At the LDA level, the (100) surface plane of Pb₃Sn₂SeTe₄ (I4/mmm) (8.9-Å-thick slab) shows a surface energy of 0.36 J/m2. According to PBEsol, the (100) surface plane of LaSc₂Ga₂ (I4/mmm) (8.8-Å-thick slab) has a surface energy of 1.30 J/m2. At the MS0 level, the (110) surface plane of Ti₂CrAg (P4/mmm) (4.3-Å-thick slab) (remark: doubtful: it includes the strain energy of another functional's geometry) shows a surface energy of 2.04 J/m2. According to SevenNet-l3i5 (machine-learned potential), the (101) surface of Co2PtNi2Al5 (P4/mmm) (5.5 Å film) has a surface energy of 1.92 J/m2. At the r2SCAN level, the (110) surface plane of Ir₇Rh₃ (C2/m) (11.0-Å-thick slab) shows a surface energy of 3.09 J/m2. At the HSE06 level, the (110) surface plane of CaC₄O₄ (I4₁/amd) (7.3-Å-thick slab) shows a surface energy of 0.36 J/m2. According to PBEsol+D3(BJ), the (100) surface plane of ordered SrSe₀.₈Te₀.₂ (I4/m) (19.9-Å-thick slab) (remark: doubtful: it includes the strain energy of another functional's geometry) has a surface energy of 0.82 J/m2. At the PBEsol level, the (010) surface plane of Mg₂HgSe₃ (Cc) (19.1-Å-thick slab) shows a surface energy of 0.35 J/m2.